According to DFT-HSE06, LiSrCaMg<sub>2</sub>ScN<sub>4</sub> (space group P2<sub>1</sub>/m, no. 11) has a calculated direct band gap of 3.52 eV and a calculated band gap including spin-orbit coupling of 3.39 eV.
According to DFT-HSE06, GeSiAs (space group C2/m) has a calculated direct band gap of 1.66 eV.
According to r2SCAN+rVV10, Cd<sub>29</sub>In<sub>2</sub>Se<sub>24</sub>S<sub>8</sub> (space group P-42m, no. 111) has a modulus of elasticity in shear of 14 GPa and a Young's modulus of 39 GPa.
According to DFT-r2SCAN, Ba5Nb5O14 (space group P2/m) has a mass density of 6.63 g/cm3, a formation energy ΔE<sub>cp</sub> relative to the most competing phases of 67 meV/atom, an E<sub>coh</sub> of 6.38 eV per atom and a D(E<sub>F</sub>) of 0.17 per eV per atom.
According to r2SCAN+rVV10, LiBiTeO<sub>6</sub> (space group P4<sub>2</sub>nm, no. 102) has a ΔH<sub>f</sub> of -1.3 eV per atom.
At the DFT-r2SCAN level, the (001) face of Ni<sub>3</sub>CrMo<sub>2</sub>O<sub>12</sub> (space group P-1, no. 2) (slab: large) shows a CO adsorption energy (r2SCAN) of -0.78 eV.
At the DFT-r2SCAN level, the (211) face of NaAlSe<sub>2</sub> (space group I-42d, no. 122) shows a surface energy per unit area of 0.5 J m⁻².
According to DFT-HSE06, CsMgAs (space group P4/nmm, no. 129) has a calculated direct band gap of 1.92 eV and a calculated band gap including spin-orbit coupling of 1.77 eV.
According to r2SCANh, Sr<sub>16</sub>Bi<sub>8</sub>AuSc<sub>7</sub>O<sub>48</sub> (space group P-1, no. 2) has a magnetization M of 0.0 Bohr magnetons per atom.
According to r2SCAN+rVV10, Bi3Sb2S2 (space group R-3m) has a mean atomic volume of 29 Å3/atom.
According to QSGW with the vertex, Zn<sub>2</sub>SnSiN<sub>4</sub> (space group Pc, no. 7) has a fundamental gap from vertex-corrected quasiparticle self-consistent GW of 3.59 eV and a smallest direct gap in vertex-corrected quasiparticle self-consistent GW of 3.70 eV.
At the DFT-r2SCAN level, W<sub>2</sub>FeGe<sub>6</sub> (space group Immm, no. 71) shows a mean atomic volume of 15 Å3/atom.
According to G0W0 from r2SCAN (with r2SCAN's spin-orbit coupling added), SiTeS (space group P2<sub>1</sub>/c, no. 14) has a calculated smallest direct gap from G0W0 with spin-orbit coupling of 3.40 eV and a calculated ΔE<sub>g</sub> (direct minus fundamental, SOC-corrected G0W0) of 0.08 eV.
At the DFT-r2SCAN level, Ta<sub>6</sub>Au<sub>5</sub>C<sub>4</sub> (space group R-3m, no. 166) shows a mass density of 16.30 g/cm3, a formation energy ΔE<sub>cp</sub> relative to the most competing phases of 11 meV/atom, an E<sub>coh</sub> of 6.82 eV per atom and a D(E<sub>F</sub>) of 0.44 per eV per atom.
At the DFT-r2SCAN level, Li<sub>13</sub>ScHf<sub>5</sub>N<sub>12</sub> (space group P31m, no. 157) shows a magnetization M of 0.0 Bohr magnetons per atom.
According to r2SCAN+rVV10, Hg<sub>2</sub>CdSe<sub>2</sub>S (space group Cmc2<sub>1</sub>, no. 36) has a magnetization M of 0.0 Bohr magnetons per atom.
At the DFT-r2SCAN level, CrTi<sub>2</sub>O<sub>6</sub> (space group Pmma, no. 51) shows a ΔH<sub>f</sub> of -2.9 eV per atom.
At the DFT-r2SCAN level, CuW<sub>3</sub>Mo<sub>3</sub>O<sub>18</sub> (space group P3, no. 143) shows a ΔH<sub>f</sub> of -2.0 eV per atom.
According to r2SCAN+rVV10, DyAl<sub>3</sub>C<sub>3</sub> (space group P-6m2, no. 187) has a mass density of 5.36 g/cm3.
According to DFT-r2SCAN, the (001) face of NiCu<sub>2</sub>AgAuAl<sub>2</sub> (space group P4/nmm, no. 129) (no spin) has a surface energy per unit area of 1.0 J m⁻².
At the DFT-HSE06 level, W<sub>2</sub>Re<sub>3</sub>O<sub>2</sub>N<sub>8</sub>H<sub>5</sub> (space group Cm, no. 8) shows a calculated VBM–CBM gap of 1.1 eV.
At the DFT-PBEsol level, ScZr<sub>6</sub>TaN<sub>8</sub> (space group Fm-3m, no. 225) shows a modulus of elasticity in shear of 163 GPa and a Young's modulus of 407 GPa.
At the r2SCAN, for its lowest face level, Hf<sub>2</sub>HgSnB<sub>3</sub> (space group P-3m1, no. 164) shows an E<sub>surf</sub> of 0.41 J m⁻² and a work function of 4.24 eV.
According to DFT-r2SCAN, the (110) face of Na<sub>4</sub>MgWN<sub>4</sub> (space group I222, no. 23) has a surface energy per unit area of 0.7 J m⁻².
At the learned potential, on a structure that it relaxed and DFT didn't level, the (011) face of Ag<sub>3</sub>As<sub>2</sub>O<sub>7</sub> (space group Pnma, no. 62) (slab: large) shows an OH adsorption energy E<sub>ads</sub> by machine-learned force field (MLFF-optimised geometry, not re-optimised with DFT) of 1.81 eV, an OOH adsorption energy E<sub>ads</sub> by machine-learned force field (MLFF-optimised geometry, not re-optimised with DFT) of 4.62 eV and an E<sub>ads</sub>(OH) − E<sub>ads</sub>(OOH) (MLIP energies, MLIP-relaxed geometry, no DFT relaxation) of -2.80 eV.
At the DFT-HSE06 level, GeS<sub>2</sub> (space group I4<sub>1</sub>/a, no. 88) shows a calculated direct band gap of 4.01 eV, a calculated band gap including spin-orbit coupling of 3.92 eV, a mass density of 1.64 g/cm3 and a formation energy ΔE<sub>cp</sub> relative to the most competing phases of 14 meV/atom. Experimentally, GeS2 (amorphous) has an optical gap of 3.15 eV. Experimentally, GeS2 (phase not stated) has a density of 2.94 g/cm³ (287 K).
At the r2SCAN+rVV10 level, CsNbO<sub>3</sub> (space group P4mm, no. 99) shows a bulk modulus B of 74 GPa.
According to DFT-PBEsol, Zr7N8 (space group Fm-3m) has a modulus of elasticity in shear of 165 GPa and a Young's modulus of 403 GPa.
At the r2SCAN+rVV10 level, Ta<sub>16</sub>InSe<sub>7</sub> (space group P4mm, no. 99) shows a modulus of elasticity in shear of 61 GPa and a Young's modulus of 153 GPa.
According to DFT-HSE06, Bi<sub>2</sub>Si<sub>3</sub>O<sub>9</sub> (space group P6<sub>3</sub>/m, no. 176) has a calculated direct band gap of 5.27 eV, a calculated band gap including spin-orbit coupling of 4.97 eV, a mass density of 5.45 g/cm3 and a formation energy ΔE<sub>cp</sub> relative to the most competing phases of 6 meV/atom.
At the DFT-r2SCAN level, the (001) face of Ni<sub>40</sub>IrTe<sub>32</sub> (space group Pm, no. 6) shows a surface energy per unit area of 0.1 J m⁻².
According to r2SCAN+rVV10, HgCd<sub>2</sub>SeS<sub>2</sub> (space group Cmc2<sub>1</sub>, no. 36) has a bulk modulus B of 59 GPa.